## RbTlS5 [No. 8], Te replacing S (site 3 of 3), 1 in 20
optPBE-vdW results
calculated largest gap near EF: 1.500 eV
calculated occupied-unoccupied gap: 1.500 eV